DFT results

crystal & space group & theory & remark & energy of mixing from BaPbTi2O6 and BaCaTi2O6 in the P4mm structure [meV/atom] \\
\hline
Ba$_{2}$CaPbTi$_{4}$O$_{12}$ & I4mm & RPBE & doubtful: it includes the strain energy of another functional's geometry & 1.491 \\